FePdNi (Imm2) by DFT (PBEsol) => a 2.627 Å, b-axis lattice constant 3.501 Å, unit-cell parameter c 7.978 Å, volumetric mass density 9.998 g/cm³, ⟨dNN⟩ 2.527 Å, minimum distance from Fe to its nearest neighbors 2.495 Å